Calculated properties

DFT-r2SCAN run on SbNbSe4 (space group Cmmm, orthorhombic) (remark: doubtful: it includes the strain energy of another functional's geometry) finished: ΔE_f = -0.4 eV per atom